{"formula": "amorphous Al2O3 with 7.2 OH per nm²", "case": "surface O atom (bonded to Al, and to Ta of the adsorbate; accepting an H bond from O; 0.3 Å below the adsorbate-free surface's top heavy atom) beside reacted Ta(NtBu)(NEt2)3 (turned into C16H41N4Ta (with H2 from the slab, on O)), coverage 0.45 per nm²", "xc": "r²SCAN ΔSCF on r²SCAN+rVV10 geometries", "remark": "its lab check passed, but had no case like this; one small patch, and a learned potential made the glass; the surface is metastable, as it has a lower form; other products may be lower", "core-level O 1s binding energy (from the vacuum level of the adsorbate-free surface, calibrated to one measured line) [eV]": 534.88, "core-level O 1s binding-energy shift (relative to the substrate's own line) [eV]": -1.15, "initial-state part of the O 1s shift (relative to the substrate's own line) [eV]": -0.51, "final-state (screening) part of the O 1s shift (relative to the substrate's own line) [eV]": -0.64}
{"formula": "clean (-111)-oriented monoclinic HfO2 surface", "case": "surface O atom (bonded to 2 Hf, and to Al of the adsorbate; level with the adsorbate-free surface's top heavy atom) beside intact adsorbed AlCl3, θ = 0.76 nm⁻²", "xc": "HSE06 ΔSCF on r²SCAN+rVV10 geometries", "remark": "its lab check passed, but had no case like this", "core-level O 1s binding energy (from the vacuum level of the adsorbate-free surface, calibrated to one measured line) [eV]": 535.58, "core-level O 1s binding-energy shift (relative to the substrate's own line) [eV]": 0.09}